DFT results

BVS₄ [I4̄] by r2SCAN meta-GGA (remark: doubtful) -> directional harmonic mean hole mass ⟨1/mh*⟩⁻¹ 1.265 m0